Computed values

We ran ωB97M-V/SMD//B3LYP-D4 on the third intermediate in the aqueous cleavage of the Y-O bond of YF2(H2O)-OY(OH)2(H2O) (a cluster model of Y2O3) by H2O2 (keeping its O-O bond) (3 further explicit waters, etchant at 1 mol/L, a path on which the metal first binds the new group; at this point: with the bond whole and a new group other than water on the metal) and found that its Y–O(leaving group) Wiberg bond index is 0.39, its IAO atomic charge at the Y centre is 1.37 e and its IAO partial charge of the leaving oxygen atom is -0.87 e.